- Co (space group #225), step running along the [010] direction on the (100) facet, no reconstruction, monolayer-high, from the (501) vicinal surface with 8.7 Å wide terraces: GGA-PBEsol (remark: such dipoles came out smaller than the few measured ones) step-edge dipole p_step per unit cell along the step (positive if the work function drops) 0.181 D
- TiN (space group #225), open step along [11-2] on the Ti-terminated (111) surface, step one layer high on the unreconstructed (153) vicinal surface (terrace width 4.5 Å), edge termination ranked second in PBEsol energy at midway μ, least-coordinated atom Ti, 2-fold, same composition as bulk and terraces: RPBE on rescaled PBEsol geometries (remark: such dipoles came out smaller than the few measured ones) step-edge dipole p_step per unit cell along the step (positive if the work function drops) 0.951 D
- NiSi2, open step edge parallel to [11-2] between (111) terraces, CaF2-type, no reconstruction, vicinal (375) with 9.5 Å wide terraces ending in a complete Si-Ni-Si trilayer, step one trilayer high, lowest-energy edge (PBEsol, mid-range μ), minimum edge CN = 5 on Si, +1 Si per period vs. bulk plus terraces: r²SCAN+rVV10 on rescaled PBEsol geometries (remark: such dipoles came out smaller than the few measured ones) step-edge dipole p_step per unit cell along the step (positive if the work function drops) -0.274 D